Calculated properties

LAK ΔSCF on r2SCAN geometries predicts that a Zn atom (with a share of the trapped electrons; neighbours O at 1.94, 2.00 and 2.20 Å; nearest metal In at 2.67 Å; 1.86 Å from the defect) at an O vacancy (charge 0; the missing O was bonded to 2 In, 1 Ga and 1 Zn; nearest metals In at 1.8 Å, Zn at 1.9 Å, Ga at 2.2 Å, In at 2.7 Å and Zn at 3.2 Å) in amorphous InGaZnO4 (remark: not checked against measurements; a learned potential made the glass) has a Zn 2p XPS binding energy shift vs. the mean over Zn atoms in the defect-free film of -0.16 eV.